{"formula": "AsGa₅InSb₅", "sg": "Pmm2", "xc": "PBEsol", "ρ [g/cm^3]": 5.561, "mean distance to the closest neighbouring atom [angstrom]": 2.625, "lattice constant a [angstrom]": 4.317, "cell length b [angstrom]": 4.328, "unit cell dimension c [angstrom]": 18.33, "In-site bond length averaged over the 4 nearest neighbours [angstrom]": 2.715}
{"formula": "BaGeK₂O₄", "sg": "I4̄", "case": "12 GPa", "xc": "PBEsol", "ρ [g/cm^3]": 4.710, "mean distance to the closest neighbouring atom [angstrom]": 2.052, "shortest Ge–neighbor distance in the first coordination shell [angstrom]": 1.755, "largest Ge–ligand distance in the first coordination shell [angstrom]": 1.755, "volume strain ε_V [%]": -22.20}
{"formula": "MoWS2Se2", "sg": "P3m1", "xc": "PBE+D3(BJ)", "ρ [g/cm^3]": 7.495, "mean distance to the closest neighbouring atom [angstrom]": 2.458, "lattice constant a [angstrom]": 3.213, "unit cell dimension c [angstrom]": 24.88, "W-site bond length averaged over the 6 nearest neighbours [angstrom]": 2.446}
{"formula": "MoReSTe₃", "sg": "P3m1", "xc": "rVV10", "ρ [g/cm^3]": 7.997, "mean distance to the closest neighbouring atom [angstrom]": 2.661, "lattice constant a [angstrom]": 3.495, "unit cell dimension c [angstrom]": 13.68, "Re-site bond length averaged over the 6 nearest neighbours [angstrom]": 2.742}
{"formula": "Ga₆InN₂Sb₅", "sg": "R3m", "xc": "PBEsol", "ρ [g/cm^3]": 5.725, "mean distance to the closest neighbouring atom [angstrom]": 2.382, "lattice constant a [angstrom]": 4.077, "unit cell dimension c [angstrom]": 70.72, "N-site bond length averaged over the 4 nearest neighbours [angstrom]": 2.269}
{"formula": "α-cesium tin iodide", "case": "-2% uniaxial strain parallel to [001]", "xc": "r2SCAN", "ρ [g/cm^3]": 4.382, "mean distance to the closest neighbouring atom [angstrom]": 3.350, "shortest Sn–neighbor distance in the first coordination shell [angstrom]": 3.059, "largest Sn–ligand distance in the first coordination shell [angstrom]": 3.129, "⟨ε_⊥⟩ [%]": 0.234}
{"formula": "carbon dioxide (CO₂)", "sg": "P4₃2₁2", "experimental value": "CO2 (solid, Pa-3): density 1.56 g/cm³ (solid)", "xc": "PBEsol", "ρ [g/cm^3]": 3.218, "mean distance to the closest neighbouring atom [angstrom]": 1.374, "lattice constant a [angstrom]": 4.029, "unit cell dimension c [angstrom]": 5.596, "C-site bond length averaged over the 4 nearest neighbours [angstrom]": 1.396}
{"formula": "Co₃Fe₅", "sg": "Im3̄m", "case": "(001)-plane biaxial strain: +1.6%", "xc": "PBEsol", "ρ [g/cm^3]": 8.476, "mean distance to the closest neighbouring atom [angstrom]": 2.439, "shortest Fe–neighbor distance in the first coordination shell [angstrom]": 2.439, "largest Fe–ligand distance in the first coordination shell [angstrom]": 2.439, "strain component in the direction normal to (001) [%]": -1.651}
{"formula": "HfMoSe₄", "sg": "P3̄m1", "xc": "PBE+D3(BJ)", "ρ [g/cm^3]": 7.471, "mean distance to the closest neighbouring atom [angstrom]": 2.604, "lattice constant a [angstrom]": 3.457, "unit cell dimension c [angstrom]": 25.35, "Hf-site bond length averaged over the 6 nearest neighbours [angstrom]": 2.643}
{"formula": "ordered WNbS₁.₅Se₂.₅", "sg": "Pm", "xc": "PBE+D3(BJ)", "ρ [g/cm^3]": 7.407, "mean distance to the closest neighbouring atom [angstrom]": 2.473, "lattice constant a [angstrom]": 5.719, "cell length b [angstrom]": 3.302, "unit cell dimension c [angstrom]": 12.40, "∠(a, c) of the conventional cell [deg]": 91.31}
{"formula": "NiRu", "sg": "P3̄m1", "xc": "PBEsol", "ρ [g/cm^3]": 10.98, "mean distance to the closest neighbouring atom [angstrom]": 2.490, "lattice constant a [angstrom]": 2.633, "unit cell dimension c [angstrom]": 8.044, "Ru-site bond length averaged over the 12 nearest neighbours [angstrom]": 2.593}
{"formula": "CWZr", "sg": "P3m1", "xc": "PBEsol", "ρ [g/cm^3]": 11.26, "mean distance to the closest neighbouring atom [angstrom]": 2.178, "lattice constant a [angstrom]": 3.115, "unit cell dimension c [angstrom]": 5.039, "Zr-site bond length averaged over the 3 nearest neighbours [angstrom]": 2.266}
{"formula": "Ti2Sn2S5Se3", "sg": "Pm", "xc": "r2SCAN+D3(BJ)", "ρ [g/cm^3]": 4.497, "mean distance to the closest neighbouring atom [angstrom]": 2.502, "lattice constant a [angstrom]": 6.365, "cell length b [angstrom]": 3.578, "unit cell dimension c [angstrom]": 11.84, "∠(a, c) of the conventional cell [deg]": 90.64}
{"formula": "AsMnPt", "sg": "P4₂/mmc", "xc": "r2SCAN", "ρ [g/cm^3]": 9.861, "mean distance to the closest neighbouring atom [angstrom]": 2.617, "lattice constant a [angstrom]": 4.107, "unit cell dimension c [angstrom]": 6.488, "As-site bond length averaged over the 10 nearest neighbours [angstrom]": 2.857}
{"formula": "TaWN2", "sg": "P3m1", "xc": "PBE", "ρ [g/cm^3]": 15.49, "mean distance to the closest neighbouring atom [angstrom]": 2.210, "lattice constant a [angstrom]": 2.882, "unit cell dimension c [angstrom]": 23.41, "Ta-site bond length averaged over the 6 nearest neighbours [angstrom]": 2.232}
{"formula": "Si₆Ta₂Zr", "sg": "C222", "xc": "PBE", "ρ [g/cm^3]": 7.516, "mean distance to the closest neighbouring atom [angstrom]": 2.607, "lattice constant a [angstrom]": 4.887, "cell length b [angstrom]": 8.394, "unit cell dimension c [angstrom]": 6.695, "Zr-site bond length averaged over the 10 nearest neighbours [angstrom]": 2.758}